Simulation summary

crystal, symmetry, method, modulus of rigidity (G) [GPa], E-modulus [GPa]
Fe4AlSi3, P4/mmm, r²SCAN, 159, 394